Computed values

We ran an optimally tuned hybrid (PBE-based, with a spin-orbit correction) on monoclinic LaTaO4 (lanthanum tantalate) (P2/c) and found that its theoretical energy difference ΔE_g between the smallest direct and fundamental band gaps using the optimally tuned (OT) hybrid is 0.26 eV.